C_O-Sr_Hf in baddeleyite-type hafnium oxide (charge -1, spin 1/2, on the O site with 3 Hf at a mean 2.08 Å, about C1 symmetry, nucleus: O with 3 Hf at 2.06 to 2.09 Å, 2.75 Å from the atom with the most spin) was studied in HSE06, where its isotropic part of the ¹⁷O hyperfine tensor equals -14.2 MHz, its ¹⁷O anisotropic hfi parameter (A∥ − a)/2 equals -4.76 MHz, its ¹⁷O quadrupolar coupling constant CQ equals 1.05 MHz, its ηQ equals 0.89, its net spin within the atom's Voronoi cell equals 0.031 electrons and its spin-up minus spin-down s occupation in the atom's PAW sphere equals 0.002 electrons.
La on Al's site next to interstitial Cu in α-Al2O3 (R-3c) (charge 0, spin 1/2, about C1 symmetry, nucleus: O with 3 Al at 1.77 to 1.87 Å and 1 La at 2.18 Å, 2.38 Å from the atom with the most spin) was studied in PBEsol on HSE06 geometries (remark: this charge is never the stable one), where its isotropic part of the ¹⁷O hyperfine tensor equals -82.5 MHz, its ¹⁷O anisotropic hfi parameter (A∥ − a)/2 equals -9.03 MHz, its ¹⁷O quadrupolar coupling constant CQ equals 3.39 MHz and its net spin within the atom's Voronoi cell equals 0.072 electrons.
The point defect Pt_Zr in m-zirconia (charge +1, spin 1/2, about C1 symmetry, nucleus: O with 1 Pt at 1.93 Å and 2 Zr at 2.34 to 2.38 Å, with the most spin) was studied in HSE06, where its isotropic part of the ¹⁷O hyperfine tensor equals -49.4 MHz, its ¹⁷O anisotropic hfi parameter (A∥ − a)/2 equals -97.1 MHz, its ¹⁷O quadrupolar coupling constant CQ equals 9.87 MHz, its ηQ equals 0.53, its net spin within the atom's Voronoi cell equals 0.631 electrons and its spin-up minus spin-down s occupation in the atom's PAW sphere equals 0.011 electrons.
La_Zr-V_O in ordered Hf0.5Zr0.5O2 (Pc, no. 7) (polar orthorhombic phase, Hf and Zr in alternate (001) planes, charge 0, spin 1/2, on the O site with 1 Hf and 2 Zr at a mean 2.11 Å, about C1 symmetry, nucleus: O with 2 Zr at 2.11 to 2.34 Å and 2 Hf at 2.16 to 2.20 Å, 2.2 Å from the atom with the most spin) was studied in DD-PBE0 on HSE06 geometries, where its isotropic part of the ¹⁷O hyperfine tensor equals -14.2 MHz, its ¹⁷O anisotropic hfi parameter (A∥ − a)/2 equals -5.28 MHz, its ¹⁷O quadrupolar coupling constant CQ equals -0.83 MHz and its net spin within the atom's Voronoi cell equals 0.082 electrons.
Hf_Ga-Zn_Ga in β-gallium oxide (charge +1, spin 1/2, on the Ga site with 4 O at a mean 1.84 Å and the Ga site with 6 O at a mean 2.00 Å, about C1 symmetry, nucleus: O with 2 Ga at 1.90 to 2.02 Å and 1 Zn at 1.98 Å, with the most spin) was studied in DD-PBE0 on HSE06 geometries, where its isotropic part of the ¹⁷O hyperfine tensor equals -74.3 MHz, its ¹⁷O anisotropic hfi parameter (A∥ − a)/2 equals -110 MHz, its ¹⁷O quadrupolar coupling constant CQ equals -9.54 MHz and its net spin within the atom's Voronoi cell equals 0.704 electrons.